{"compound": "BeSnAs2", "space_group": "R3m", "system": "(11-20) surface, film thickness 7.9 Å", "method": "DFT (LDA)", "average nearest-neighbour interatomic distance [Å]": 2.307, "film thickness t from the outermost nuclear positions [Å]": 6.539, "closest atom–atom distance [Å]": 2.175}
{"compound": "Fe3Sn", "space_group": "Fm-3m", "system": "(110) surface, film thickness 8.4 Å", "method": "DFT-PBEsol", "average nearest-neighbour interatomic distance [Å]": 2.479, "film thickness t from the outermost nuclear positions [Å]": 7.241, "closest atom–atom distance [Å]": 2.381}
{"compound": "ZnSiSb2", "space_group": "P3m1", "system": "(11-20) surface, film thickness 6.5 Å", "method": "DFT-PBE", "average nearest-neighbour interatomic distance [Å]": 2.573, "film thickness t from the outermost nuclear positions [Å]": 4.882, "closest atom–atom distance [Å]": 2.355}
{"compound": "vacancy-ordered double perovskite Rb2SnBr6", "space_group": "Fm-3m", "system": "(111) surface, film thickness 6.4 Å", "method": "DFT-PBE", "average nearest-neighbour interatomic distance [Å]": 2.864, "film thickness t from the outermost nuclear positions [Å]": 3.068, "closest atom–atom distance [Å]": 2.656}
{"compound": "BeTiB", "space_group": "P-6m2", "system": "(11-20) surface, film thickness 4.9 Å", "method": "DFT-PBE", "average nearest-neighbour interatomic distance [Å]": 1.992, "film thickness t from the outermost nuclear positions [Å]": 3.361, "closest atom–atom distance [Å]": 1.794}
{"compound": "ZnSnSb2", "system": "film with its surfaces parallel to the (110) planes, ~9 Å thick, outermost Sb replaced by As", "method": "DFT-PBEsol", "average nearest-neighbour interatomic distance [Å]": 2.562, "thickness d from the bottommost to the topmost atom [Å]": 6.738, "nearest-neighbour separation between a substitutional atom and the host film [Å]": 2.455}
{"compound": "TiSiGe", "space_group": "P2/c", "system": "(001) surface, film thickness 6.3 Å", "method": "DFT-PBEsol", "average nearest-neighbour interatomic distance [Å]": 2.458, "film thickness t from the outermost nuclear positions [Å]": 6.104, "closest atom–atom distance [Å]": 2.347}
{"compound": "Ca2N", "space_group": "R-3m", "system": "(11-20) surface, 7.2 Å film", "method": "DFT-PBE", "average nearest-neighbour interatomic distance [Å]": 2.241, "film thickness t from the outermost nuclear positions [Å]": 5.423, "closest atom–atom distance [Å]": 2.193}